Computed values

Q: What does GGA-PBEsol give for AsTaY (I4/mmm, No. 139) ((001) in-plane biaxial strain of +1.5%)?
A: The average volume per atom is 20.3 Å³ per atom.

Task: estimate the r2SCAN0 result for ordered Sc0.625Al0.375N (R-3m, No. 166).
Answer: average volume per atom 10.1 Å³ per atom

Q: What does LDA give for ordered LiAgSe0.5S0.5 (Pm, No. 6)?
A: The average volume per atom is 17.6 Å³ per atom.

Task: estimate the GGA-PBEsol result for Se2TeY2 (P-3m1, No. 164).
Answer: effective mass of electrons 0.39 m_e

Task: estimate the HSE result for NaSrAlH6 (F-43m) (remark: doubtful: it includes the strain energy of another functional's geometry).
Answer: ΔHf -0.34 eV per atom

Task: estimate the r²SCAN result for LiPPd (F-43m, No. 216).
Answer: theoretical density 5.396 g/cc, average nearest-neighbour interatomic distance 2.434 Å, a 5.622 Å and mean bond length between the Li site and its 4 nearest neighbours 2.434 Å

Task: estimate the SevenNet-l3i5+D3(BJ) (machine-learned potential) result for BaCaFSb (P4/nmm, No. 129) (remark: doubtful: it relaxed to a cell whose proportions differ from the given one's by over 8%).
Answer: average volume per atom 29.8 Å³ per atom

Task: estimate the LDA result for Ru2RhCo (P2/m) (remark: doubtful: the average over energy may be far from the value at the Fermi level itself, and can even change the other way).
Answer: density of electronic states g(E) within roughly 0.2 eV on either side of the Fermi level 1.148 states/eV per atom

Task: estimate the GGA-PBEsol result for Hf2InLi (P4/mmm, No. 123).
Answer: lowest optical-branch frequency at the BZ center (negative for an imaginary mode) 91.75 cm⁻¹, ab-plane electron-phonon resistivity at 300 K 34.20 micro-ohm cm, e-ph resistivity at 300 K (I ∥ c) 30.75 micro-ohm cm, total EPC strength λ 0.210 and mean free path of electrons at 300 K 7.999 nm

Q: What does MACE-MPA-0 (machine-learned potential) give for CdInIr2 (P4/mmm, No. 123)?
A: The average volume per atom is 17.0 Å³ per atom.

Task: estimate the BEEF-vdW result for anatase titanium dioxide (I4_1/amd, No. 141).
Answer: calculated minimum vertical band gap 2.392 eV
In experiments on it, the smallest direct gap is 3.5 eV (anatase).

Q: What does r²SCAN give for AgClSSr (P4/nmm, No. 129)?
A: The average volume per atom is 23.1 Å³ per atom.

Task: estimate the HSE result for LaO4W (Cmmm, No. 65) (remark: doubtful: a missing or small moment may come from starting with too little spin, or none).
Answer: calculated electronic band gap 0.00 eV

Task: estimate the GGA-PBEsol result for LiNaPbSe4Zn (Pc, No. 7).
Answer: hole conductivity effective mass (directional harmonic mean) 0.415 m_e, arithmetic mean of the Voigt and Reuss shear moduli 8.98 GPa, Hill-averaged Young's modulus 24.47 GPa, Hill-averaged Poisson ratio 0.363 and longitudinal sound speed in the polycrystalline material 2.984 km s⁻¹

Task: estimate the GGA-PBEsol result for PbTa3 (P4/mmm, No. 123).
Answer: lowest optical-branch frequency at the BZ center (negative for an imaginary mode) 108.9 cm⁻¹

Task: estimate the r²SCAN result for BaMoO4 (P21/m) (remark: doubtful).
Answer: effective mass of electrons 3.47 m_e